{"formula": "Ga dangling bond (backed by two As and one O) with Ge in place of the Ga near the interface of Al2O3 on cation-terminated In0.5Ga0.5As(001)", "case": "0.3 Å into the In0.5Ga0.5As from interface 2, the lower cation-terminated (001) face of In0.5Ga0.5As against Al2O3", "xc": "HSE06", "remark": "one site in one model; shallow levels aren't counted; the defect moves or rebonds away from this site", "q(EF = E_VBM), In0.5Ga0.5As [e]": 2, "q (EF at In0.5Ga0.5As CBM) [e]": 0.00}